Computed values

Formula  System  Method  Remark  Energy relative to the polar Pca21 film [meV per formula unit]
antipolar orthorhombic (Pbca) Hf0.5Zr0.5O2 with Ce on 6.25% of the cation sites  clamped to the polar phase's (001) plane at -1% biaxial strain, in its own lowest orientation, one quasi-random Hf15Zr15Ce2O64 cell  LDA  not checked against measurements  -15.9
antipolar orthorhombic (Pbca) ZrO2 with Y on 6.25% of the cation sites and compensating vacancies on 1.56% of the O sites  clamped to the polar phase's (001) plane at -1% biaxial strain, in its own lowest orientation, one quasi-random Zr30Y2O63 cell  PBEsol  not checked against measurements  -10.9